DFT results

With RPBE at r2SCAN's lattice, we obtain for a F interstitial defect (F_i) in 4H-SiC (P63mc) (4H structure, net charge -1, C3v-symmetric geometry) (remark: further local modes may be missing) a mean distance from F to 3 Si neighbours (for the defect's F) of 1.881 Å.